Computed values

[r2SCAN+rVV10] C₅H₃Br₂HgI₂N (C2/c): C–H nearest-neighbor distance = 1.08 Å, C–N nearest-neighbor distance = 1.33 Å, C–C nearest-neighbor distance = 1.39 Å, C–Br nearest-neighbor distance = 1.89 Å, Hg–N nearest-neighbor distance = 2.52 Å, Hg–I nearest-neighbor distance = 2.65 Å
[r2SCAN+rVV10] SrCaCuZn (R3m): Cu–Zn nearest-neighbor distance = 2.47 Å, Ca–Zn nearest-neighbor distance = 3.08 Å, Sr–Cu nearest-neighbor distance = 3.25 Å
[r2SCAN+rVV10] Al2Te5 (C2/m): Al–Te nearest-neighbor distance = 2.57 Å, Te–Te nearest-neighbor distance = 3.02 Å
[r2SCAN+rVV10] Ag₂HfCl₆ (P3̄1m): Hf–Cl nearest-neighbor distance = 2.47 Å, Ag–Cl nearest-neighbor distance = 2.75 Å
[r2SCAN+rVV10] Cu₂RuCl₆ (R3̄): Cu–Cl nearest-neighbor distance = 2.21 Å, Ru–Cl nearest-neighbor distance = 2.35 Å
[DFT-r2SCAN] Ag₃In(PO₄)₂ (C2/m): P–O nearest-neighbor distance = 1.52 Å, In–O nearest-neighbor distance = 2.14 Å, Ag–O nearest-neighbor distance = 2.20 Å
[DFT-r2SCAN] Ta₂CN (P4/mmm): Ta–C nearest-neighbor distance = 2.21 Å, Ta–N nearest-neighbor distance = 2.21 Å
[DFT-r2SCAN] Hf₂S₃ (Cc): Hf–S nearest-neighbor distance = 2.46 Å
[r2SCAN+rVV10] BaSr₂Pt (Cmcm): Ba–Pt nearest-neighbor distance = 3.12 Å, Sr–Pt nearest-neighbor distance = 3.19 Å
[r2SCAN+rVV10] AgSH (Aem2): H–S nearest-neighbor distance = 1.35 Å, Ag–S nearest-neighbor distance = 2.38 Å
[DFT-r2SCAN] PbSb2O6-type calcium metaantimonate: Sb–O nearest-neighbor distance = 1.99 Å, Ca–O nearest-neighbor distance = 2.40 Å
[DFT-r2SCAN] Fe₃S (I4̄): Fe–S nearest-neighbor distance = 2.31 Å
[DFT-r2SCAN] Fr2Zn5(HPO4)6·4H2O (P-1): H–O nearest-neighbor distance = 0.97 Å, P–O nearest-neighbor distance = 1.50 Å, Zn–O nearest-neighbor distance = 1.93 Å, Fr–O nearest-neighbor distance = 3.12 Å